{"compound": "CoNiW2As4", "space_group": "P-3m1", "method": "PBEsol", "remark": "without LO-TO splitting", "top zone-centre optical mode [cm^-1]": 278}
{"compound": "FeNiZn2", "space_group": "P4/mmm", "method": "r2SCAN", "remark": "without LO-TO splitting", "top zone-centre optical mode [cm^-1]": 262}
{"compound": "Ta2TiCo9", "space_group": "P-3m1", "system": "+3% biaxial strain in the (0001) plane", "method": "r2SCAN", "remark": "without LO-TO splitting", "top zone-centre optical mode [cm^-1]": 286}
{"compound": "SnB2TiO6", "space_group": "#148", "system": "under biaxial strain of -1.6% in the (11-20) plane", "method": "r2SCAN", "remark": "without LO-TO splitting", "top zone-centre optical mode [cm^-1]": 1241}
{"compound": "Mn8N", "space_group": "#225", "method": "MACE-MPA-0 (machine-learned potential)", "remark": "without LO-TO splitting", "top zone-centre optical mode [cm^-1]": 544}
{"compound": "IrLaSb2", "space_group": "#129", "method": "PBEsol", "remark": "without LO-TO splitting", "top zone-centre optical mode [cm^-1]": 185}
{"compound": "Ti2S4Br3Cl", "space_group": "#1", "system": "at the lattice parameters of Hf2S4Br3Cl", "method": "rVV10", "remark": "without LO-TO splitting", "top zone-centre optical mode [cm^-1]": 547}
{"compound": "Na3TeF", "space_group": "#221", "system": "under biaxial strain of -1.6% in the (001) plane", "method": "LDA", "remark": "without LO-TO splitting", "top zone-centre optical mode [cm^-1]": 294}
{"compound": "AlCu", "space_group": "#221", "system": "biaxially strained by +2.4% in the (001) plane, cell otherwise fixed", "method": "EAM (force field)", "remark": "without LO-TO splitting", "top zone-centre optical mode [cm^-1]": 328}
{"compound": "AlNi2Y", "space_group": "#194", "method": "PBEsol", "remark": "without LO-TO splitting", "top zone-centre optical mode [cm^-1]": 357}
{"compound": "MoTa4", "space_group": "#166", "system": "+0.75% [11-20] uniaxial strain", "method": "EAM (force field)", "remark": "without LO-TO splitting", "top zone-centre optical mode [cm^-1]": 186}
{"compound": "AlPS4", "space_group": "I-4", "method": "LDA", "remark": "without LO-TO splitting", "top zone-centre optical mode [cm^-1]": 545}
{"compound": "YNiZn4", "space_group": "R3m", "method": "r2SCAN", "remark": "without LO-TO splitting", "top zone-centre optical mode [cm^-1]": 275}
{"compound": "Mg2SrP2O8", "space_group": "#147", "method": "r2SCAN", "remark": "without LO-TO splitting", "top zone-centre optical mode [cm^-1]": 1192}
{"compound": "PtRuZrSc", "space_group": "#216", "method": "PBEsol", "remark": "without LO-TO splitting", "top zone-centre optical mode [cm^-1]": 246}
{"compound": "Ge3Si4C7", "space_group": "#160", "method": "MACE-MPA-0 (machine-learned potential)", "remark": "without LO-TO splitting", "top zone-centre optical mode [cm^-1]": 819}